With derived from AMSET without the carriers' screening of phonons (r2SCAN's bands fitted to HSE06's, with spin-orbit coupling), and from the phonons' Boltzmann equation (r2SCAN+rVV10), we obtain for BeHg3Te4 (I-42m) (temperature: 600, bands: hse06, carriers: holes, doping: 19) a maximum p-type thermoelectric figure of merit at 600 K (κL scaled from 300 K) of 1.07.

With derived from AMSET without the carriers' screening of phonons (r2SCAN's bands fitted to HSE06's, with spin-orbit coupling), and from the phonons' Boltzmann equation (r2SCAN+rVV10), we obtain for In2TeSe (P-6m2) a maximum p-type thermoelectric figure of merit at 600 K (κL scaled from 300 K) of 0.158.

Calculations on spinel SnInCuS4 (Imma) with derived from AMSET without the carriers' screening of phonons (r2SCAN's bands fitted to HSE06's, with spin-orbit coupling), and from the phonons' Boltzmann equation (r2SCAN) yield a maximum p-type thermoelectric figure of merit at 600 K (κL scaled from 300 K) of 0.605.

Calculations on rock-salt MgSe with derived from AMSET without the carriers' screening of phonons (r2SCAN's bands fitted to HSE06's, with spin-orbit coupling), and from the phonons' Boltzmann equation (r2SCAN) yield a maximum p-type thermoelectric figure of merit at 600 K (κL scaled from 300 K) of 0.098.